Computed values

At the r2SCAN level, Ga₂Cu₂TeS₃ in C2, monoclinic (at a temperature of 300 K) shows a lattice thermal conductivity (a) of 8.4 W/(m K), a lattice thermal conductivity (b) of 6.9 W/(m K) and a lattice thermal conductivity (c) of 8.1 W/(m K). According to r2SCAN+U, NiZnP₂O₇ in P-1, triclinic (at a temperature of 300 K) has a lattice thermal conductivity within one 100 nm grain (a) of 3.3 W/(m K), a lattice thermal conductivity within one 100 nm grain (b) of 3.2 W/(m K) and a lattice thermal conductivity within one 100 nm grain (c) of 2.1 W/(m K). According to r2SCAN + spin-orbit coupling, p-type conduction in K₂Se₂O₇ in C2/c, monoclinic (remark: The holes are so heavy that they may hop rather than move in bands, which the calculation assumes) has a Seebeck coefficient at 900 K (doping 1e+18 per cm³) of 865 μV/K, a Seebeck coefficient at 900 K (doping 1e+19 per cm³) of 667 μV/K, a Seebeck coefficient at 900 K (doping 1e+20 per cm³) of 468 μV/K and a Seebeck coefficient at 900 K (doping 1e+21 per cm³) of 269 μV/K. According to r2SCAN+rVV10, Y₂LaCs₃S₆ in C2/m, monoclinic (at a temperature of 600 K) has a lattice thermal conductivity of 1.3 W/(m K), an isotopically pure lattice thermal conductivity of 1.3 W/(m K), a lattice thermal conductivity in 100 nm grains of 1.0 W/(m K), a lattice thermal diffusivity of 0.95 mm²/s, an isochoric heat capacity of 1.37 MJ/(m³ K) and a heat capacity weighted anharmonic linewidth percent of frequency of 3.8. At the r2SCAN and r2SCAN+rVV10 level, Mg₂Ba₂Sb₃ in C2/m, monoclinic shows a highest polar longitudinal frequency of 263 cm-1. At the r2SCAN level, Au₂AgCu in P4/mmm, tetragonal shows a highest phonon energy of 24 meV. According to r2SCAN+rVV10, TiAu₂Cs₂Te₄ in C222, orthorhombic (remark: without LO-TO splitting) has a top optical phonon of 273 cm⁻¹. At the r2SCAN+rVV10 level, SnMnTl₂Te₄ in I-42m, tetragonal shows a rms displacement at 298 K (Tl, c) of 0.183 Å, a rms displacement at 298 K (Tl, perpendicular to c) of 0.211 Å, a rms displacement at 298 K (Mn, c) of 0.117 Å, a rms displacement at 298 K (Mn, perpendicular to c) of 0.165 Å, a rms displacement at 298 K (Sn, c) of 0.110 Å and a rms displacement at 298 K (Sn, perpendicular to c) of 0.138 Å.